Simulation summary

Compound  Space group  System  Theory  Magnetic moment of Mn [μB]
cubic Cu  Fm-3m  Mn impurity on the (111) surface, surface: unreconstructed (557), step type: A, terrace width: 12.4 Å, step length per Mn: 7.6 Å, site: step-attached adatom  DFT-PBEsol  4.1